Computed values

formula, space group, system, method, computed energy gap [eV]
hexagonal-diamond germanium, -, pressurized to 1.5 GPa, GFN1-xTB (tight binding), 0.00
GeSiC2, P-6m2, "+0.75% shear, axes [11-20] and [0001]", HSE06@PBE, 2.09
BeZnSe2, R3m, +0.5% biaxial strain in the (0001) plane, PBEsol, 2.23
TiMoN2, R3m, at the lattice parameters of HfTiN2, PBEsol, 0.00